First-principles data

optB88-vdW gives ordered Al0.5Ga0.5As(010) (Cm) (17.9 Å thick layer) an electron affinity χ of 3.80 eV.

When Al2O3 (phase not stated) is measured, the electron affinity is 1.35 eV. DFT-PBEsol gives the (11-20) surface of Al2O3 (R3m) (9.0 Å film) an electron affinity χ of 3.40 eV.

HSE06@PBE gives ordered Cd0.5Hg0.5S(100) (Pca21) (3.6 Å thick layer) an electron affinity χ of 3.91 eV.

DFT-PBE gives tetragonal silicon(IV) sulfide(110) (10.0 Å thick layer) an electron affinity χ of 4.31 eV.

DFT-PBEsol predicts that the (11-20) surface of InBP2 (R3m) (7.3 Å film) has an electron affinity χ of 4.49 eV.

DFT (LDA) gives β-GaAlO3(001) (22.0 Å thick layer) an electron affinity χ of 5.44 eV.

PBE+D3(BJ) predicts that Cs3BrI2(100) (Cmmm) (15.7 Å thick layer) has an electron affinity χ of 0.89 eV.

DFT-PBEsol predicts that a thin (10-10)-oriented layer of barium dichloride (~14 Å thick, outermost Cl replaced by F) has an electron affinity χ of 2.05 eV.

PBE0@PBE gives an atomically thin sheet of tungsten sulfide selenide (C2/m) (1L) an electron affinity χ of 2.92 eV.

LAK predicts that Si_C in a sheet of carbon (Si doping level: 3.12%) (remark: doubtful) has an electron affinity χ of 4.28 eV.

HSE06@PBE predicts that the (110) surface of SiSn (F-43m) (10.7 Å film, hydrogen-capped) has an electron affinity χ of 3.30 eV.

HSE06@PBE gives calcium dichloride(311) (Fm-3m) (10.0 Å thick layer) an electron affinity χ of 2.35 eV.